DFT results

Tl4Ga3InSe8 (space group P3m1), -0.5% biaxial strain in the (0001) plane by optPBE-vdW → energy relative to the unstrained cell 0.360 meV/atom, mean in-plane stress, positive in tension -0.327 GPa
Co7Ti2 (space group Fmmm) by r2SCAN meta-GGA (remark: doubtful) → net moment 1.05 μB per atom
Pb2SiO4 (space group Pnma), at 5 GPa by WC → theoretical band gap 2.98 eV
Pb2HgO2Cl2 (space group C2/m) by DFT-LDA → median energy of the optical transitions 5.823 eV